DFT results

Crystal & Space group & Functional & Electron DOS mass mde [m₀] & Nc at 300 K [cm^-3] & ΔE to next CB [eV] & Hole effective mass mp* [m₀] & Hole density-of-states effective mass [m₀] & Hole effective density of states (Nv) at 300 K [cm^-3] \\
\hline
CdO & P63mc, hexagonal & r²SCAN & 0.045 & 2.4e+17 & 2.14 & 2.0 & 3.0 & 1.3e+20 \\